Simulation summary

crystal	symmetry	case	functional	remark	result
InSbS4	Imma	(101) surface, ending in half a plane of Sb over 3 S	r²SCAN	-	surface energy 0.17 J/m2
Ga5Mn2	P4/mbm	(310) surface plane, top layer Ga, then Mn	r²SCAN	-	work function 4.36 eV
F5RhZn	C2/c	Li substituting for Zn (Li_Zn)	HSE06	further charges may be stable	transition level above valence band (0/-1) 0.81 eV; transition level below conduction band (0/-1) 2.42 eV
Ti5Se4	I4/m	neutral Ti vacancy, site 8h at 0.31 0.38 0, Ti-rich	r²SCAN	-	formation energy 1.16 eV